Calculated properties

r²SCAN run on SrIr2In2 (I4/mmm), germanium-for-indium substitution (Ge_In), 1 in 10 finished: DOS near EF (about ±0.4 eV) = 0.504 states/eV per atom
HSE run on Cs2SnHgBr6 (R-3), (11-20) surface, 12.0 Å film finished: calculated minimum direct energy gap = 2.248 eV
HSE run on TlInF3(010) slab (C2/m), 4.4 Å film finished: calculated band gap Eg = 4.3 eV
N12 run on TaRhCu4 (F-43m) finished: DOS near EF (about ±0.4 eV) = 0.372 states/eV per atom